crystal; symmetry; theory; formation energy [eV per atom]; observed
rutile hafnium(IV) oxide; -; DFT-r2SCAN; -3.9; HfO2 (phase not stated): formation enthalpy = -1146 kJ/mol
Pd2AuIn2; P4/mbm, tetragonal; DFT-PBEsol; -0.4; -